Q: What does GFN1-xTB (tight binding) give for Ga4InAlP3As3 in #1?
A: The bulk elastic modulus is 66 GPa.

Task: estimate the PBE result for Sr3AlN3 in P63/m.
Answer: bulk elastic modulus 56 GPa